Computed values

formula  symmetry  system  theory  result
InAlPAs  Cm  -  DFT (PBEsol)  lowest optical phonon frequency at Γ (imaginary shown as negative) 50.31 1/cm
rutile SnO2  P42/mnm  -0.8% uniaxial strain parallel to [110]  DFT (PBEsol)  lowest optical phonon frequency at Γ (imaginary shown as negative) 99.53 1/cm
HfCdZn4  P4/mmm  -  PET-MAD-S 1.6 (machine-learned potential)  lowest optical phonon frequency at Γ (imaginary shown as negative) 62.77 1/cm
In5PAs2Sb2  C2/m  -  DFT (PBEsol)  lowest optical phonon frequency at Γ (imaginary shown as negative) 42.74 1/cm
ordered CaS0.5Se0.5  R3m  -  r2SCAN meta-GGA  lowest optical phonon frequency at Γ (imaginary shown as negative) 128.8 1/cm; mean κ_lat (T = 300 K) 5.963 W/m-K; lattice thermal conductivity κ⊥ (normal to c) at 300 K 6.484 W/m-K; c-axis component of the lattice thermal conductivity tensor at 300 K 4.922 W/m-K; average κL at 300 K (isotopically pure) 6.220 W/m-K
TiNbNi2Zn2  P-3m1  under 10 GPa pressure  HSE06 hybrid DFT  lowest optical phonon frequency at Γ (imaginary shown as negative) 101.9 1/cm
Mg2SnPbPAs3  P1  -  r2SCAN meta-GGA  lowest optical phonon frequency at Γ (imaginary shown as negative) 59.71 1/cm
HgSiF6  R-3  on the lattice of HgGeF6  HSE06 hybrid DFT  lowest optical phonon frequency at Γ (imaginary shown as negative) 68.13 1/cm